First-principles data

NiLa2Sr (space group R3m) by r2SCAN → color coordinate L* 76, CIE a* 6, CIELAB b* 4, metric chroma C*ab 7
SnPt6Ta (space group P4/mmm) by r2SCAN → shear elastic modulus 69.7 GPa, E-modulus 190 GPa, lateral contraction ratio ν 0.37, ρ_calc 19 g/cm³, hydrostatic bulk modulus 236 GPa, universal elastic anisotropy (AU) 0.30
ordered Rb0.5K0.5O2 (space group C2/m) by r2SCAN → μ_0M_s 0.21 T
C8H19N2O2PS2 (space group P-1) by r2SCAN+rVV10 → number of electrons in occupied 2p states per C atom 2.9, centroid of the occupied C 2p PDOS (E_VBM = 0) -4.96 eV, number of electrons in occupied 1s states per H atom 0.6, centroid of the occupied H 1s PDOS (E_VBM = 0) -5.05 eV, number of electrons in occupied 3p states per P atom 1.4, centroid of the occupied P 3p PDOS (E_VBM = 0) -6.48 eV
Na2NpGeTe4 (space group P2/m) by r2SCAN+rVV10 → NN Ge–Te separation 3.00 angstrom, NN Np–Te separation 3.01 angstrom, NN Na–Te separation 3.20 angstrom
Cu2YLaAs4 (space group P4mm) by r2SCAN → average partial charge on lanthanum by Bader partitioning 1.57 e, average partial charge on yttrium by Bader partitioning 1.77 e, average partial charge on copper by Bader partitioning 0.12 e, average partial charge on arsenic by Bader partitioning -0.89 e
Cs2CdP2O7 (space group Pnma) by r2SCAN → me* (DOS) 0.54 m_0, conduction-band effective DOS at 300 K 9.9e+18 cm⁻³, energy of the next conduction band above the lowest one 0.17 eV, effective mass of holes 6.6 m_0, valence-band density-of-states effective mass 8.2 m_0, effective density of states at the valence band edge at 300 K 5.9e+20 cm⁻³
In4ZnLa (space group P21/m) by r2SCAN → ⟨V_Bader⟩(La) 25.4 Å³, ⟨V_Bader⟩(Zn) 18.4 Å³, ⟨V_Bader⟩(In) 26.4 Å³
ZnLaCaGe (space group F-43m) by r2SCAN → R at λ = 450 nm 64 %, R at λ = 550 nm 53 %, R at λ = 633 nm 42 %, R at λ = 650 nm 42 %
Ag4SrSi2 (space group Cmmm) by r2SCAN → average partial charge on strontium by Bader partitioning 1.40 e, average partial charge on silver by Bader partitioning -0.22 e, average partial charge on silicon by Bader partitioning -0.26 e
TiNdNaO4 (space group P4/nmm) by GW (G0W0@r2SCAN) → Z factor at the valence band edge 0.76, quasi-particle pole strength at the conduction band bottom 0.76
C8H20Cl2N2O3Pt (space group P-1) by r2SCAN+rVV10 shifted to the HSE06 gap → refractive index (589 nm, 14° from c) 1.74, principal refractive index at 589 nm (11° from b) 1.78, refractive index at 589 nm in a direction 18° from the a axis 1.80
Rh4HfMg3 (space group R-3m) by r2SCAN → interband part of Im ε(ω) at a photon energy of 0.5 eV 26, interband part of Im ε(ω) at a photon energy of 0.75 eV 45, interband part of Im ε(ω) at a photon energy of 1 eV 23, interband part of Im ε(ω) at a photon energy of 1.25 eV 18, interband part of Im ε(ω) at a photon energy of 1.5 eV 22, interband part of Im ε(ω) at a photon energy of 2 eV 15
Fe2CaBa3O9 (space group P63/mmc) by r2SCAN+U → shear elastic modulus 57.6 GPa, E-modulus 147 GPa, lateral contraction ratio ν 0.28, ρ_calc 5.68 g/cm³, hydrostatic bulk modulus 111 GPa, universal elastic anisotropy (AU) 0.06
ZnVLa2N (space group P4/mmm) by r2SCAN → number of electrons in occupied 5d states per La atom 2.3, DOS-weighted average of E − EF over occupied La 5d states -1.74 eV, number of electrons in occupied 4f states per La atom 0.2, DOS-weighted average of E − EF over occupied La 4f states -1.65 eV, number of electrons in occupied 3d states per V atom 3.6, DOS-weighted average of E − EF over occupied V 3d states -1.65 eV
Zr3Pd2N (space group Cmmm) by r2SCAN → abs. cross section per particle volume (small sphere in water, 400–700 nm) 16 μm²/μm³, abs. cross section per particle volume (small sphere in water, 700–1350 nm) 5.5 μm²/μm³